Computed values

| Crystal | Symmetry | Case | experiment | Functional | Remark | Result |
|---|---|---|---|---|---|---|
| CuAuCdSiTe4 | I-4 | - | - | PBEsol | - | bulk modulus 55 GPa |
| chalcopyrite copper indium telluride | - | strained +5.4% in shear between [110] and [001] | - | r2SCAN | - | ⟨d$_{NN}$⟩ 2.633 angstrom; shortest In–neighbor distance in the first coordination shell 2.808 angstrom; maximum distance from In to its first-shell neighbors 2.848 angstrom |
| MgCdPt2In2 | P-4m2 | - | - | PBEsol | - | average volume per atom 21.1 Å³ per atom |
| tetragonal Al$_4$As$_2$PSb | I-4 | - | - | PET-OMAD-S+D3(BJ) (machine-learned potential) | - | lowest optical-branch frequency at the BZ center (negative for an imaginary mode) 81.39 cm⁻¹ |
| monoclinic Rb$_2$BaThS$_4$ | P2/m | - | - | PET-OMat-S+D3(BJ) (machine-learned potential) | - | average volume per atom 31.5 Å³ per atom |
| tetragonal CuAlSnSe$_4$ | I-4 | (001) in-plane biaxial strain of -1% | unstrained CuAlSnSe4 (tetragonal): band gap 1.9 eV | HSE06 | - | calculated band-gap energy 1.75 eV |
| Cs2AuH5 | I4mm | - | - | PET-OMAD-S (machine-learned potential) | without LO-TO splitting | top zone-centre optical mode 2048 cm⁻¹ |
| tetragonal Li$_2$ScBS$_4$ | I-4 | - | - | LDA | - | calculated lowest direct bandgap 2.518 eV |
| monoclinic RbI$_2$ | C2/m | - | - | LDA | - | average volume per atom 43.1 Å³ per atom |
| tetragonal NbRh$_2$Cu | P4/mmm | - | - | MS2 | - | density of states N(E) averaged over approximately E$_F$ ± 0.2 eV 0.244 states/eV per atom; Fermi velocity averaged over the Fermi surface 4.992 10⁵ m/s |
| tetragonal Hf$_3$TiC$_2$N$_2$ | P4mm | - | - | HSE12s | - | average volume per atom 11.5 Å³ per atom |
| Ga5PAs4 | I-4m2 | - | - | PET-OMAD-S+D3(BJ) (machine-learned potential) | - | enthalpy of formation -0.29 eV/atom |